Computed values

Task: estimate the DFT-r2SCAN result for tetragonal LaIn3 intermetallic (space group #139).
Answer: states at the Fermi level 0.59 per eV per atom

Task: estimate the DFT-r2SCAN result for monoclinic yttrium scandium oxide YSc3O (space group #14).
Answer: states at the Fermi level 0.64 per eV per atom

Q: What does DFT-r2SCAN give for cubic ZrCuAgAl intermetallic (space group #216)?
A: The states at the Fermi level is 0.32 per eV per atom.

Q: What does DFT-r2SCAN give for orthorhombic V5Ru6Zn intermetallic (space group #71)?
A: The states at the Fermi level is 0.72 per eV per atom.

Task: estimate the DFT-r2SCAN result for orthorhombic manganese rhodium boride MnRh5B2 (space group #71).
Answer: states at the Fermi level 0.68 per eV per atom

Task: estimate the DFT-r2SCAN result for CoRh5Ir4 (space group P4/mmm).
Answer: states at the Fermi level 1.07 per eV per atom

Q: What does DFT-r2SCAN give for BaIn2Al (space group Cmcm)?
A: The states at the Fermi level is 0.32 per eV per atom.

Q: What does DFT-r2SCAN give for Ag5Au5Zn2 (space group C2/m)?
A: The states at the Fermi level is 0.26 per eV per atom.